First-principles data

r2SCAN+U+rVV10 run on RbAgFeBr₅ [C2/c] finished: electron mass (along b) = 11 m_e, electron mass (at 10° from [101]) = 13 m_e, electron mass (at 8° from [10−1]) = 31 m_e